α-cristobalite SiO2(101) with 4.9 OCH3 per nm², reaction SiMe3(NMe2) → SiMe3* + NMe2* (opening one of the surface's Si-O bonds; SiMe3(NMe2) = (dimethylamino)trimethylsilane), 1.63 nm² cell, gas at 10 Pa by transition-state theory on rev-vdW-DF2//r2SCAN+rVV10 (remark: this method missed its lab check on sticking probabilities; a higher saddle may lie on the way; a lower, reacted state exists; an unconfirmed saddle; from a constrained structure, not a true saddle; with estimated vibrations) => log10 of the first-order rate constant for reaction of the adsorbed species, in s⁻¹, at 250 °C -22.0